one-shot HSE06 on r2SCAN+rVV10 orbitals and geometries predicts that a free-standing (011) film of 6 cation layers cut from polar orthorhombic (Pca21) Hf0.5Zr0.5O2 (polar axis c, Hf and Zr in alternate planes, bare) (remark: this method missed its lab check; it may have no barrier to the lower form; only metastable; the k-mesh can miss a band edge) has an ionisation energy (from the bulk band edge, polarization's positive face) of 7.30 eV and an ionisation energy (from the bulk band edge, polarization's negative face) of 7.98 eV. one-shot HSE06 on r2SCAN+rVV10 orbitals and geometries gives a T-phase (P42/nmc) HfO$_2$ (112) film with 8 layers of metal ions and vacuum on both sides (indexed on a 3.6 × 3.6 × 5.2 Å cell, with 1 × (O replaced by 2 Cl) on each face per 36 Å² cell) (remark: this method missed its lab check; it may have no barrier to the lower form; only metastable; the k-mesh can miss a band edge) an ionisation energy (from the bulk band edge, mean of both faces) of 10.27 eV. one-shot HSE06 on r2SCAN+rVV10 orbitals and geometries gives an isolated slab with 8 metal-atom layers built from bulk ferroelectric Pca21 ZrO$_2$ in the (010) orientation (polar axis c, bare) (remark: not checked against measurements; the k-mesh can miss a band edge) an ionisation energy (mean of both faces) of 8.12 eV, an electron affinity (mean of both faces) of 2.85 eV and a calculated band gap (counting any surface states) of 5.27 eV.